Computed values

We ran r²SCAN on orthorhombic MgRhPt (Imma) and found that its colour CIELAB (L*) is 85, its colour CIELAB (a*) is 0.00, its colour CIELAB (b*) is 2 and its colour CIELAB (C*) is 2.
When hexagonal HoRh₃Si₂ (P6/mmm) is calculated with r²SCAN, the states at the Fermi level per eV per atom of its element (Ho 5d) is 0.26, the states at the Fermi level per eV per atom of its element (Rh 4d) is 0.20 and the states at the Fermi level per eV per atom of its element (Si 3p) is 0.20.
We ran r²SCAN on monoclinic Y₂HfO₅ (C2/c) and found that its bulk modulus is 153 GPa.
We ran r²SCAN on tetragonal BaAuGa₂Ge (I4mm) and found that its interband ε2 (0.5 eV) is 47, its interband ε2 (0.75 eV) is 39, its interband ε2 (1 eV) is 22, its interband ε2 (1.25 eV) is 18, its interband ε2 (1.5 eV) is 13 and its interband ε2 (2 eV) is 25.
When Fr4HgSb2 (R-3m) is calculated with r²SCAN+rVV10, the mean Bader charge (Fr) is 0.69 e, the mean Bader charge (Hg) is -0.49 e and the mean Bader charge (Sb) is -1.13 e.
We ran r²SCAN+U on orthorhombic Mn₃VO₈ (Cmc2₁) and found that its computed least direct gap slope with log volume is -0.31 eV, its log moment slope with log volume is 0.52 and its hydrostatic bulk modulus is 151 GPa.
We ran r²SCAN on Ba3Ca2(PO4)3F (P63/m) and found that its energy of formation is -3.21 eV per atom.
We ran r²SCAN+rVV10 on triclinic C₆H₁₅BaO₁₃P₃ (P-1) and found that its energy above hull is 96 meV/atom, its cohesive energy is 4.68 eV/atom and its density is 2.31 g/cm³.
When orthorhombic MgInVS₄ (Imma) is calculated with r²SCAN, the electron mass (along a) is 1.2 m_e, the electron mass (along c) is 1.9 m_e and the electron mass (along b) is 3.6 m_e.
We ran r²SCAN on tetragonal SrPt₄Ga₂ (P4₂/mnm) and found that its field gradient Vzz (Sr) is -2.26 ×10²¹ V/m², its field gradient's asymmetry (Sr) is 0.86, its quadrupole coupling size (Sr) is 16.7 MHz, its highest NQR line (Sr) is 2.61 MHz, its field gradient Vzz (Ga) is 8.75 ×10²¹ V/m² and its field gradient's asymmetry (Ga) is 0.10.
We ran HSE on NaMn3Cl8 (C2/m) and found that its computed least direct gap is 1.03 eV.
When tetragonal SrBi₂O₄ (I4₁) is calculated with r²SCAN, the energy above hull is 113 meV/atom, the cohesive energy is 4.27 eV/atom, the density is 7.21 g/cm³ and the formation energy with spin-orbit coupling is -1.627 eV/atom. As measured, SrBi2O4 (C2/m) has a density of 7.392 g/cm³ (from XRD lattice parameters).